| Formula | Case | Method | Remark | Result |
|---|---|---|---|---|
| ZrN(100), bare before modification, with each of 4.8 N per nm² replaced by 3 F | reaction N(surface) + 3/2 F2(g) → 3 F(surface) + 1/2 N2(g), 0.84 nm² surface cell | RPBE//r²SCAN+rVV10 | not checked against measurements; a rebuilt layer, which a real surface needn't reach; its electronic state is in doubt | mean reaction energy (from zero up to this coverage) -10.73 eV |
| Br-substituted hexagonal La2O3(0001), initially bare, with 0.8 O per nm² each swapped for 2 Br | reaction O(surface) + Br2(g) → 2 Br(surface) + 1/2 O2(g), 1.20 nm² surface cell | HSE06//r²SCAN+rVV10 | not checked against measurements | mean reaction energy (from zero up to this coverage) -1.14 eV |
| 4H-SiC(0001), with one H on each top Si atom, after replacing 6.1 H per nm² by Cl | reaction H(surface) + HCl(g) → Cl(surface) + H2(g), 0.98 nm² cell | r²SCAN+rVV10 | this method missed its lab check on metals; on the hexagonally stacked one of this polytype's two terraces | mean reaction energy (from zero up to this coverage) -0.87 eV; mean reaction energy (from 3.1 per nm² up to this coverage) -0.75 eV |
| tetragonal SrTiO3(001) (SrO termination), clean at the outset, carrying 0.8 adsorbed HBr per nm² | reaction HBr(g) → HBr(surface, split or whole), 1.21 nm² surface cell | RPBE//r²SCAN+rVV10 | not checked against measurements | mean reaction energy (from zero up to this coverage) -2.42 eV |
| Rh(100) surface carrying 0.9 adsorbed hydrogen atoms per nm², with no termination before adsorption | reaction 1/2 H2(g) → H(surface), 1.15 nm² surface cell | rev-vdW-DF2//r²SCAN+rVV10 | r2SCAN+rVV10 missed its lab check | mean reaction energy (from zero up to this coverage) -0.51 eV |
| Ru(0001) surface carrying 4.0 adsorbed iodine atoms per nm², with no termination before adsorption | reaction HI(g) → I(surface) + 1/2 H2(g), 0.76 nm² surface cell | r²SCAN+rVV10 | this method missed its lab check | mean reaction energy (from zero up to this coverage) -2.74 eV |
| Ag(111) surface carrying 20.8 adsorbed fluorine atoms per nm², with no termination before adsorption | reaction 1/2 F2(g) → F(surface), 0.86 nm² surface cell | rev-vdW-DF2//r²SCAN+rVV10 | r2SCAN+rVV10 missed its lab check; a rebuilt layer, which a real surface needn't reach | mean reaction energy (from zero up to this coverage) -2.23 eV; mean reaction energy (from 13.9 per nm² up to this coverage) -2.27 eV |
| rearranged form of α-cristobalite SiO2(101) with NH2, after adsorbing 0.6 HF per nm² | reaction HF(g) → HF(surface, split or whole), 1.63 nm² cell | RPBE//r²SCAN+rVV10 | not checked against measurements; the surface is metastable, as it has a lower form | mean reaction energy (from zero up to this coverage) -1.04 eV |
| Ge(100)-(2×1), with one H on each dimer atom, after replacing 6.3 H per nm² by F | reaction H(surface) + 1/2 F2(g) → F(surface) + 1/2 H2(g), 1.28 nm² cell | RPBE//r²SCAN+rVV10 | r2SCAN+rVV10 missed its lab check on metals | mean reaction energy (from zero up to this coverage) -2.90 eV |
| diamond(100)-(2×1), with one H on each dimer atom, after replacing 7.9 H per nm² by F | reaction H(surface) + 1/2 F2(g) → F(surface) + 1/2 H2(g), 1.01 nm² surface cell | RPBE//r²SCAN+rVV10 | r2SCAN+rVV10 missed its lab check on metals | mean reaction energy (from zero up to this coverage) -1.78 eV |
| S/CoSi2(111) (Si-Co-Si trilayer termination) at 8.2 S nm⁻², from the clean surface | reaction 1/2 S2(g) → S(surface), 1.10 nm² surface cell | r²SCAN+rVV10 | not checked against measurements; a rebuilt layer, which a real surface needn't reach | mean reaction energy (from zero up to this coverage) -2.13 eV; mean reaction energy (from 3.6 per nm² up to this coverage) -2.15 eV |
| Al(100) surface carrying 18.9 adsorbed nitrogen atoms per nm², with no termination before adsorption | reaction N(g) → N(surface), 1.27 nm² surface cell | rev-vdW-DF2//r²SCAN+rVV10 | r2SCAN+rVV10 missed its lab check; a rebuilt layer, which a real surface needn't reach | mean reaction energy (from zero up to this coverage) -7.46 eV |